Computed values

| Compound | Space group | Case | Functional | Reflectance contrast between polarisations at 729 nm [points] |
|---|---|---|---|---|
| orthorhombic Li13Cu4Cl9 | Cmmm, orthorhombic | wavelength: 729, thickness: 10 | DFT-r2SCAN | 53 |